When C14H12F4At2N2 in #14 is calculated with r2SCAN+D4 (remark: doubtful), the mean electron effective mass is 2.70 m_e.

We ran HSE06 on SrRuFeO6 in P-31c (-3% biaxial strain in the (0001) plane) and found that its largest spin moment on one atom is 2.648 μB and its mean in-plane stress, positive in tension is -8.499 GPa.

We ran r²SCAN on Mg3Pb4S7 in #166 (at 1.5 gigapascals) (remark: doubtful: the gap is so narrow that the bands may be crossed or inverted) and found that its theoretical smallest direct gap is 1.227 eV.

We ran PBEsol on MgPdAu6 in I4/mmm (-2.4% biaxial strain in the (001) plane, other dimensions held) and found that its density of states within about 0.2 eV of the Fermi level is 0.291 states/eV per atom and its mean in-plane stress, positive in tension is -9.472 GPa.